Within RPBE//rev-vdW-DF2, the reaction Ir(hfac)* + O* → Ir* + CF3C(O)2CHC(CF3)O* on Ir(100) (hfac: hexafluoroacetylacetonate) (remark: this method puts whole depositions too far uphill) is found to have a reaction energy for separately adsorbed reactants and products of 0.41 eV.